(100) CaBa2B2S6 surface (C2/m), slab thickness = 9.9 Å / SevenNet-l3i5 (machine-learned potential) / surface formation energy 0.36 J/m^2